DFT results

Formula	Case	Functional	Remark	log10(r/s⁻¹) for barrier crossing per vacant site from the gas at 1 Torr and 25 °C	log10(r/s⁻¹) for barrier crossing per vacant site from the gas at 1 Torr and 250 °C	log10(r/s⁻¹) for barrier crossing per vacant site from the gas at 1 Torr and 600 °C	log10(k/s⁻¹) for barrier crossing from the adsorbed state at 25 °C	log10(k/s⁻¹) for barrier crossing from the adsorbed state at 250 °C	log10(k/s⁻¹) for barrier crossing from the adsorbed state at 600 °C
α-cristobalite SiO2(101) with 4.9 OCH3 per nm²	etch step (*O)3Si(OCH3) + HF(g) → (*O)3SiF + CH3OH(g) (HF replacing OCH3), 1.63 nm² supercell	transition-state theory on r2SCAN+rVV10	this method missed its lab check on barriers	-9.1	-4.3	-1.7	-7.6	0.7	5.2